{"formula": "Al₃CoLu₂(101̄0) surface", "sg": "P6₃/mmc", "case": "top layer Lu₂Al, then 2 Al", "xc": "r2SCAN meta-GGA", "local magnetic moment of the topmost Co atoms [μ_B]": 0.82}
{"formula": "V2P4S13", "sg": "P-1", "case": "(001) surface, ending in P over S and 2 S", "xc": "r2SCAN+rVV10", "local magnetic moment of the topmost V atoms [μ_B]": 0.06}
{"formula": "Cr₅KS₈(201̄) surface", "sg": "C2/m", "case": "top layer half a layer of K, then CrS", "xc": "r2SCAN meta-GGA", "local magnetic moment of the topmost Cr atoms [μ_B]": 2.57}
{"formula": "Cl₇KMo₂O₂(001) surface", "sg": "C2/c", "case": "top layer Cl, then Cl", "xc": "r2SCAN+U+rVV10", "local magnetic moment of the topmost Mo atoms [μ_B]": 0.40}
{"formula": "Gd₄GeO₈(100) surface", "sg": "Pnma", "case": "top layer 2 O, then Gd and Ge", "xc": "r2SCAN meta-GGA", "local magnetic moment of the topmost Gd atoms [μ_B]": 6.77}
{"formula": "Ca2MnAlO5", "sg": "Ima2", "case": "(110) surface, ending in half a plane of Mn over CaO", "xc": "r2SCAN meta-GGA", "local magnetic moment of the topmost Mn atoms [μ_B]": 3.53}
{"formula": "SrCo(CO3)2", "sg": "P-1", "case": "(1-11) surface, ending in O over O and SrCoC2O2", "xc": "r2SCAN+U", "local magnetic moment of the topmost Co atoms [μ_B]": 2.59}
{"formula": "GdNiSb₂(100) surface", "sg": "P4/nmm", "case": "top layer GdNiSb₂, then GdNiSb₂", "xc": "r2SCAN meta-GGA", "local magnetic moment of the topmost Gd atoms [μ_B]": 7.07}
{"formula": "dicalcium ruthenate(100) surface", "sg": "Pbca", "case": "top layer O, then O and Ca₂Ru", "xc": "r2SCAN meta-GGA", "local magnetic moment of the topmost Ru atoms [μ_B]": 1.10}
{"formula": "CuNiCr2O8", "sg": "C2/m", "case": "(112) surface, ending in O over 2 O, O and Cr", "xc": "r2SCAN+U", "local magnetic moment of the topmost Ni atoms [μ_B]": 1.64, "local magnetic moment of the topmost Cu atoms [μ_B]": 0.61}
{"formula": "C15 Fe₂Gd(111) surface", "case": "top layer half a layer of Fe, then Gd", "xc": "r2SCAN meta-GGA", "local magnetic moment of the topmost Fe atoms [μ_B]": 2.78, "local magnetic moment of the topmost Gd atoms [μ_B]": 7.51}
{"formula": "CrVO4-type iron vanadate(001) surface", "case": "top layer half a layer of Fe, then O", "xc": "r2SCAN+U", "local magnetic moment of the topmost Fe atoms [μ_B]": 3.74}